DFT results

formula & symmetry & method & result \\
\hline
RbNpO₂(NO₃)₃ & R3̄c, No. 167 & r2SCAN+U & minimum N–O interatomic distance 1.21 Å; minimum Np–O interatomic distance 1.74 Å; minimum Rb–O interatomic distance 2.97 Å \\
Sc2In3NpSe6 & C2/m & r2SCAN+rVV10 & minimum Sc–Se interatomic distance 2.72 Å; minimum Np–Se interatomic distance 2.89 Å; minimum In–Se interatomic distance 3.15 Å \\
ThPtSi & I4₁md, No. 109 & r2SCAN & minimum Pt–Si interatomic distance 2.42 Å; minimum Th–Si interatomic distance 3.18 Å \\
Zn₇V₃O₁₂(SO₄)(OH)₃ & P6₃mc, No. 186 & r2SCAN & minimum H–O interatomic distance 0.97 Å; minimum S–O interatomic distance 1.45 Å; minimum V–O interatomic distance 1.71 Å; minimum Zn–O interatomic distance 2.01 Å \\
rock-salt PaC & - & r2SCAN & minimum Pa–C interatomic distance 2.54 Å \\
Ti₂Au₆In & C2/m, No. 12 & r2SCAN & smallest gold–gold separation d_min 2.80 Å; minimum Au–In interatomic distance 2.81 Å; minimum Ti–Au interatomic distance 2.82 Å \\
Ni₆Cu₅Ge & Immm, No. 71 & r2SCAN & minimum Ni–Cu interatomic distance 2.41 Å; minimum Ni–Ge interatomic distance 2.42 Å \\
C₃H₇FeN₂O₂S & P1̄, No. 2 & r2SCAN+rVV10 & minimum C–H interatomic distance 1.09 Å; minimum O–N interatomic distance 1.17 Å; minimum Fe–N interatomic distance 1.64 Å; minimum C–S interatomic distance 1.83 Å \\
U₂Fe₃Si₅ & Ibam, No. 72 & r2SCAN & minimum Fe–Si interatomic distance 2.33 Å; minimum U–Si interatomic distance 2.89 Å \\
K₂ZnPu₃O₁₂ & P1̄, No. 2 & r2SCAN & minimum Pu–O interatomic distance 1.85 Å; minimum Zn–O interatomic distance 2.03 Å; minimum K–O interatomic distance 2.81 Å \\
MgCoIrSn & F4̄3m, No. 216 & r2SCAN & minimum Co–Sn interatomic distance 2.71 Å; minimum Mg–Co interatomic distance 2.71 Å; minimum Mg–Ir interatomic distance 2.71 Å \\
HoZnAsO & P4/nmm, No. 129 & r2SCAN & minimum Ho–O interatomic distance 2.23 Å; minimum Zn–As interatomic distance 2.53 Å \\
Dy₂GeTaN₅ & Cmc2₁, No. 36 & r2SCAN & minimum Ge–N interatomic distance 1.85 Å; minimum Ta–N interatomic distance 1.98 Å; minimum Dy–N interatomic distance 2.37 Å \\
Nb₂NiP & P2₁/m, No. 11 & r2SCAN & minimum Ni–P interatomic distance 2.19 Å; minimum Nb–P interatomic distance 2.58 Å \\
Sn3TeSe6 & P21/m & r2SCAN+rVV10 & minimum Sn–Se interatomic distance 2.62 Å; minimum Te–Se interatomic distance 2.63 Å \\
YbBe2AsP & P3m1 & r2SCAN & minimum Be–P interatomic distance 2.23 Å; minimum Be–As interatomic distance 2.29 Å; minimum Yb–P interatomic distance 2.82 Å \\